First-principles data

Compound, Symmetry, Theory, Result
Mn2CuCoSe4, P-42m, mBEEF, density of states within about 0.2 eV of the Fermi level 0.940 states/eV per atom; spin polarisation near the Fermi level -19.81 %; largest spin moment on one atom 3.964 μB
Ta-Nb-Ir-Al compound Ta2NbIr3Al3, "Amm2, orthorhombic", DFT-r2SCAN, density of states within about 0.2 eV of the Fermi level 0.388 states/eV per atom